Relaxed structures from a DFT study of Cu substituting for Si at the (111) twin boundary in MnP-type NiSi

They can include metastable forms and reference structures, such as a clean host or a free molecule. Learned potentials proposed many of the starting structures, and made any amorphous part.

A slab (1 Cu, 120 Ni and 119 Si atoms), relaxed in r2SCAN with the first 42 atoms held:
240
Lattice="10.3848 6.2326 0 -7.9396 6.2326 0 0 0 37.08" pbc="T T F"
Si -6.46 6.604 17.323
Si -0.352 6.603 17.323
Si 5.756 6.603 17.323
Ni -4.723 5.061 17.432
Ni 1.385 5.062 17.432
Ni 7.494 5.061 17.432
Si -2.501 4.282 17.643
Si 3.607 4.282 17.643
Si 1.776 10.515 17.643
Ni 2.162 2.571 17.686
Si -0.055 3.265 17.675
Ni 0.33 8.804 17.686
Ni 6.438 8.804 17.686
Si -1.886 9.498 17.675
Si 4.222 9.498 17.675
Si -4.05 7.264 17.844
Si 2.059 7.263 17.844
Si 8.167 7.263 17.844
Ni 0.085 1.333 18.978
Ni -0.811 5.036 18.977
Ni 5.298 5.035 18.977
Ni -1.746 7.565 18.978
Ni 4.362 7.565 18.978
Ni 3.466 11.268 18.977
Si -4.04 7.27 20.108
Si 2.068 7.269 20.108
Si 8.176 7.269 20.108
Ni 2.168 2.575 20.275
Si -0.048 3.268 20.272
Si -2.494 4.283 20.309
Si 3.614 4.283 20.309
Ni 0.337 8.808 20.275
Ni 6.445 8.808 20.275
Si -1.879 9.5 20.272
Si 4.229 9.5 20.272
Si 1.783 10.516 20.309
Ni -4.713 5.064 20.511
Ni 1.395 5.064 20.511
Ni 7.504 5.064 20.511
Si -6.449 6.605 20.629
Si -0.341 6.605 20.629
Si 5.767 6.605 20.629
Cu 0.006 3.371 6.04
Ni -0.912 1.069 6.487
Ni -2.791 7.246 6.51
Ni 3.297 7.235 6.489
Ni -1.72 4.944 6.793
Ni 4.413 4.914 6.849
Ni 2.58 11.142 6.861
Si 6.589 5.242 7.191
Si -5.627 5.266 7.203
Si 0.472 5.318 7.151
Si -1.844 2.841 7.442
Si 0.821 1.851 7.549
Si 4.334 2.822 7.488
Si 4.983 8.145 7.522
Si -1.11 8.173 7.54
Si 2.486 9.048 7.465
Ni -3.987 3.639 7.606
Ni 2.169 3.647 7.588
Ni 0.33 9.889 7.612
Ni -5.005 7.354 7.941
Ni 1.043 7.383 7.868
Ni 7.144 7.37 7.858
Si 2.758 5.815 8.048
Si 8.865 5.841 8.021
Si -3.326 5.787 8.051
Ni -7.134 6.199 8.826
Ni -1.035 6.216 8.803
Ni 5.074 6.213 8.812
Ni -0.127 3.709 8.921
Ni 5.974 3.72 8.935
Ni 4.133 9.937 8.919
Si -4.024 4.022 9.793
Si 2.09 4.023 9.78
Si 0.267 10.276 9.79
Ni -2.254 2.536 9.911
Ni 3.857 2.539 9.936
Ni 2.018 8.771 9.908
Si 0.004 1.759 10.102
Si 0.628 6.997 10.114
Si 6.746 6.989 10.109
Si -1.825 7.988 10.107
Si 4.279 7.986 10.109
Si -5.479 6.987 10.153
Ni -3.242 6.222 10.306
Ni 2.864 6.221 10.304
Ni 8.981 6.223 10.307
Si -1.512 4.671 10.465
Si 4.589 4.677 10.491
Si 2.761 10.9 10.491
Ni -5.387 4.986 11.297
Ni 0.716 4.997 11.271
Ni 6.826 4.996 11.282
Ni 1.691 2.503 11.533
Ni -0.139 8.739 11.529
Ni 5.969 8.731 11.529
Si -2.159 2.816 12.201
Si 3.95 2.82 12.217
Si 2.117 9.043 12.206
Ni -0.444 1.294 12.438
Ni -2.277 7.529 12.436
Ni 3.832 7.521 12.438
Si -3.671 5.763 12.603
Si 2.432 5.757 12.597
Si 8.545 5.759 12.6
Si -6.141 6.748 12.679
Si -0.029 6.749 12.665
Si 6.081 6.747 12.669
Ni -1.429 4.984 12.782
Ni 4.682 4.986 12.799
Ni 2.85 11.212 12.796
Si 0.279 3.457 13.02
Si -1.548 9.688 13.025
Si 4.556 9.678 13.028
Ni -3.562 3.76 13.731
Ni 2.546 3.761 13.738
Ni 0.718 9.992 13.736
Ni -4.41 7.508 13.993
Ni 1.697 7.505 13.988
Ni 7.807 7.508 13.988
Si -0.323 1.558 14.729
Si -2.154 7.791 14.729
Si 3.953 7.788 14.73
Ni -6.544 6.264 14.983
Ni -0.436 6.265 14.978
Ni 5.673 6.264 14.98
Si -1.845 4.519 15.08
Si 4.263 4.519 15.088
Si 2.432 10.751 15.087
Si -4.31 5.503 15.172
Si 1.798 5.504 15.171
Si 7.907 5.505 15.17
Ni 0.402 3.723 15.305
Ni -1.426 9.955 15.308
Ni 4.681 9.953 15.309
Si 2.115 2.203 15.481
Si 0.285 8.433 15.479
Si 6.394 8.434 15.478
Ni -1.718 2.549 16.218
Ni -3.548 8.78 16.22
Ni 2.559 8.78 16.219
Ni -2.573 6.267 16.494
Ni 3.534 6.267 16.495
Ni 9.643 6.267 16.494
Ni -2.561 6.271 21.451
Ni 3.546 6.27 21.454
Ni 9.655 6.27 21.451
Ni -1.707 2.552 21.735
Ni -3.537 8.783 21.737
Ni 2.57 8.782 21.736
Si 2.124 2.196 22.473
Si 0.296 8.429 22.477
Si 6.404 8.426 22.475
Ni 0.417 3.721 22.635
Ni 4.696 9.95 22.633
Ni -1.412 9.953 22.639
Si -4.3 5.504 22.77
Si 1.809 5.502 22.774
Si 7.919 5.503 22.772
Si -1.83 4.526 22.87
Si 4.28 4.524 22.868
Si 2.448 10.755 22.868
Ni -6.534 6.266 22.975
Ni -0.424 6.266 22.982
Ni 5.685 6.264 22.978
Si -0.31 1.561 23.219
Si -2.14 7.792 23.221
Si 3.966 7.788 23.221
Ni -4.398 7.502 23.958
Ni 1.71 7.498 23.963
Ni 7.821 7.501 23.961
Ni -3.553 3.76 24.199
Ni 2.564 3.755 24.199
Ni 0.73 9.992 24.206
Si 0.303 3.462 24.93
Si -1.523 9.679 24.934
Si 4.577 9.676 24.922
Ni -1.417 4.994 25.171
Ni 4.698 4.984 25.173
Ni 2.864 11.217 25.168
Si 2.443 5.745 25.344
Si -3.662 5.756 25.335
Si 8.561 5.754 25.346
Si -6.118 6.743 25.289
Si 0.004 6.735 25.314
Si 6.107 6.734 25.294
Ni -0.425 1.293 25.507
Ni -2.25 7.521 25.51
Ni 3.852 7.517 25.513
Si -2.143 2.825 25.705
Si 3.965 2.813 25.716
Si 2.133 9.045 25.712
Ni 1.714 2.5 26.428
Ni -0.112 8.722 26.445
Ni 5.986 8.719 26.427
Ni -5.367 4.973 26.659
Ni 0.753 4.977 26.694
Ni 6.862 4.974 26.677
Si -1.498 4.68 27.484
Si 4.617 4.669 27.481
Si 2.776 10.922 27.479
Ni -3.226 6.201 27.602
Ni 2.919 6.199 27.604
Ni 9.002 6.212 27.625
Si 0.035 1.728 27.821
Si -1.796 7.958 27.825
Si 4.317 7.955 27.842
Ni -2.24 2.493 27.947
Si 0.672 6.916 27.941
Si 6.744 6.949 27.883
Si -5.471 6.956 27.856
Ni 3.887 2.496 27.973
Ni 2.053 8.722 27.96
Si -3.963 4.037 28.164
Si 2.166 4.05 28.203
Si 0.342 10.275 28.189
Ni -0.067 3.698 28.916
Ni 6.017 3.712 28.953
Ni 4.145 9.943 28.964
Ni -1.123 6.246 29.18
Ni -7.186 6.218 29.254
Ni 5.005 6.199 29.252
Si -3.21 5.867 29.985
Si 2.718 5.889 29.988
Si 8.999 5.917 30.02
Ni -5.046 7.348 30.073
Ni 0.994 7.411 30.107
Ni 7.172 7.426 30.089
Si 0.708 2.034 30.31
Si -1.782 2.952 30.251
Ni -3.958 3.628 30.337
Ni 2.33 3.618 30.337
Si 2.472 9.003 30.337
Si 4.39 2.74 30.36
Si -1.194 8.174 30.398
Si 4.875 8.186 30.399
Ni 0.336 9.905 30.37
Si -5.521 5.229 30.581
Si 6.694 5.273 30.571

A slab (120 Ni and 120 Si atoms), relaxed in r2SCAN with the first 42 atoms held:
240
Lattice="10.3848 6.2326 0 -7.9396 6.2326 0 0 0 37.08" pbc="T T F"
Si -6.46 6.604 17.323
Si -0.352 6.603 17.323
Si 5.756 6.603 17.323
Ni -4.723 5.061 17.432
Ni 1.385 5.062 17.432
Ni 7.494 5.061 17.432
Si -2.501 4.282 17.643
Si 3.607 4.282 17.643
Si 1.776 10.515 17.643
Ni 2.162 2.571 17.686
Si -0.055 3.265 17.675
Ni 0.33 8.804 17.686
Ni 6.438 8.804 17.686
Si -1.886 9.498 17.675
Si 4.222 9.498 17.675
Si -4.05 7.264 17.844
Si 2.059 7.263 17.844
Si 8.167 7.263 17.844
Ni 0.085 1.333 18.978
Ni -0.811 5.036 18.977
Ni 5.298 5.035 18.977
Ni -1.746 7.565 18.978
Ni 4.362 7.565 18.978
Ni 3.466 11.268 18.977
Si -4.04 7.27 20.108
Si 2.068 7.269 20.108
Si 8.176 7.269 20.108
Ni 2.168 2.575 20.275
Si -0.048 3.268 20.272
Si -2.494 4.283 20.309
Si 3.614 4.283 20.309
Ni 0.337 8.808 20.275
Ni 6.445 8.808 20.275
Si -1.879 9.5 20.272
Si 4.229 9.5 20.272
Si 1.783 10.516 20.309
Ni -4.713 5.064 20.511
Ni 1.395 5.064 20.511
Ni 7.504 5.064 20.511
Si -6.449 6.605 20.629
Si -0.341 6.605 20.629
Si 5.767 6.605 20.629
Si -0.05 3.355 5.963
Ni -0.85 1.201 6.49
Ni -2.748 7.237 6.545
Ni 3.263 7.237 6.465
Ni -1.636 4.871 6.778
Ni 4.409 4.931 6.818
Ni 2.575 11.173 6.839
Si 6.583 5.224 7.188
Si -5.634 5.279 7.193
Si 0.48 5.349 7.234
Si 2.49 9.07 7.436
Si 4.324 2.838 7.467
Ni 2.104 3.673 7.519
Si 4.955 8.131 7.493
Si -1.903 2.841 7.585
Ni -4.025 3.628 7.598
Si -1.109 8.221 7.562
Ni 0.343 9.911 7.607
Si 0.848 1.861 7.673
Ni 1.042 7.405 7.862
Ni 7.121 7.356 7.858
Si -3.315 5.746 8.019
Si 2.78 5.821 8.043
Si 8.869 5.877 7.985
Ni -4.977 7.354 7.965
Ni -7.127 6.189 8.834
Ni -1.057 6.233 8.792
Ni 5.071 6.21 8.806
Ni -0.144 3.711 8.909
Ni 5.97 3.736 8.947
Ni 4.128 9.935 8.91
Si -4.029 4.02 9.788
Si 2.104 4.02 9.759
Si 0.268 10.284 9.787
Ni 2.017 8.775 9.896
Ni -2.262 2.523 9.95
Ni 3.871 2.535 9.961
Si 0.003 1.763 10.128
Si 0.622 7.004 10.11
Si 6.739 6.976 10.116
Si -1.823 8 10.114
Si 4.278 7.988 10.103
Si -5.474 6.983 10.171
Ni -3.245 6.224 10.282
Ni 2.86 6.226 10.296
Ni 8.981 6.221 10.299
Si -1.524 4.677 10.468
Si 4.584 4.681 10.496
Si 2.762 10.896 10.489
Ni -5.383 4.98 11.303
Ni 0.718 4.993 11.252
Ni 6.828 4.994 11.285
Ni 1.704 2.505 11.539
Ni -0.134 8.742 11.531
Ni 5.97 8.727 11.527
Si -2.158 2.821 12.224
Si 3.956 2.825 12.233
Si 2.12 9.04 12.201
Ni -0.444 1.299 12.438
Ni -2.278 7.529 12.433
Ni 3.834 7.518 12.434
Si -3.668 5.765 12.598
Si 2.433 5.751 12.586
Si 8.546 5.759 12.601
Si -6.139 6.745 12.685
Si -0.03 6.748 12.656
Si 6.083 6.746 12.675
Ni -1.426 4.988 12.781
Ni 4.682 4.987 12.802
Ni 2.849 11.211 12.792
Si 0.286 3.464 13.019
Si -1.546 9.689 13.029
Si 4.554 9.673 13.028
Ni -3.566 3.764 13.734
Ni 2.547 3.762 13.743
Ni 0.721 9.99 13.735
Ni -4.409 7.507 13.997
Ni 1.694 7.501 13.98
Ni 7.809 7.507 13.993
Si -0.321 1.561 14.73
Si -2.153 7.79 14.729
Si 3.952 7.786 14.728
Ni -6.545 6.264 14.984
Ni -0.435 6.264 14.976
Ni 5.673 6.264 14.981
Si -1.846 4.52 15.082
Si 4.265 4.519 15.091
Si 2.433 10.751 15.085
Si -4.311 5.503 15.175
Si 1.8 5.506 15.171
Si 7.909 5.502 15.171
Ni 0.404 3.724 15.306
Ni -1.423 9.953 15.311
Ni 4.681 9.951 15.31
Si 2.115 2.203 15.482
Si 0.287 8.43 15.478
Si 6.393 8.434 15.48
Ni -1.717 2.549 16.219
Ni -3.547 8.779 16.221
Ni 2.559 8.779 16.217
Ni -2.572 6.268 16.495
Ni 3.536 6.268 16.496
Ni 9.643 6.267 16.493
Ni -2.56 6.271 21.451
Ni 3.546 6.27 21.453
Ni 9.655 6.27 21.451
Ni -1.707 2.552 21.735
Ni -3.537 8.783 21.737
Ni 2.57 8.782 21.735
Si 2.124 2.196 22.473
Si 0.296 8.429 22.477
Si 6.404 8.426 22.475
Ni 0.417 3.721 22.635
Ni 4.696 9.95 22.633
Ni -1.412 9.953 22.639
Si -4.3 5.504 22.77
Si 1.809 5.502 22.774
Si 7.919 5.503 22.772
Si -1.83 4.526 22.87
Si 4.28 4.524 22.868
Si 2.448 10.755 22.868
Ni -6.534 6.265 22.975
Ni -0.424 6.266 22.981
Ni 5.685 6.264 22.978
Si -0.31 1.561 23.219
Si -2.14 7.792 23.22
Si 3.966 7.788 23.221
Ni -4.398 7.502 23.958
Ni 1.711 7.498 23.963
Ni 7.821 7.501 23.961
Ni -3.552 3.76 24.199
Ni 2.564 3.755 24.199
Ni 0.73 9.992 24.206
Si 0.303 3.462 24.93
Si -1.523 9.679 24.934
Si 4.577 9.676 24.922
Ni -1.417 4.994 25.17
Ni 4.698 4.984 25.173
Ni 2.864 11.217 25.168
Si 2.443 5.745 25.344
Si -3.662 5.756 25.335
Si 8.561 5.754 25.346
Si -6.118 6.744 25.289
Si 0.004 6.735 25.314
Si 6.107 6.734 25.294
Ni -0.425 1.293 25.507
Ni -2.25 7.521 25.509
Ni 3.852 7.518 25.512
Si -2.143 2.825 25.705
Si 3.965 2.813 25.716
Si 2.133 9.045 25.712
Ni 1.714 2.5 26.428
Ni -0.112 8.722 26.445
Ni 5.985 8.719 26.427
Ni -5.367 4.973 26.659
Ni 0.753 4.977 26.693
Ni 6.862 4.974 26.676
Si -1.498 4.68 27.484
Si 4.617 4.669 27.481
Si 2.776 10.923 27.479
Ni -3.225 6.201 27.601
Ni 2.919 6.199 27.603
Ni 9.002 6.213 27.625
Si 0.035 1.728 27.821
Si -1.796 7.959 27.825
Si 4.317 7.955 27.841
Ni -2.24 2.493 27.947
Si 0.672 6.916 27.94
Si 6.744 6.949 27.883
Si -5.47 6.956 27.856
Ni 3.887 2.497 27.973
Ni 2.053 8.722 27.96
Si -3.962 4.037 28.164
Si 2.166 4.05 28.202
Si 0.342 10.275 28.19
Ni -0.067 3.699 28.916
Ni 6.017 3.712 28.953
Ni 4.146 9.943 28.964
Ni -1.122 6.247 29.18
Ni -7.186 6.219 29.254
Ni 5.005 6.199 29.252
Si -3.21 5.868 29.985
Si 2.718 5.889 29.987
Si 8.999 5.917 30.02
Ni -5.046 7.349 30.073
Ni 0.994 7.411 30.106
Ni 7.172 7.426 30.089
Si 0.707 2.035 30.31
Si -1.781 2.951 30.251
Ni -3.957 3.628 30.337
Ni 2.33 3.619 30.337
Si 2.473 9.003 30.337
Si 4.39 2.74 30.36
Si -1.194 8.174 30.398
Si 4.875 8.187 30.399
Ni 0.337 9.905 30.371
Si -5.521 5.229 30.581
Si 6.695 5.273 30.571
